1. UAgNa₂Se₄ (P2/m, no. 10): r2SCAN+rVV10 shortest U–Se distance 2.70 Å, shortest Ag–Se distance 2.74 Å, shortest Na–Se distance 2.93 Å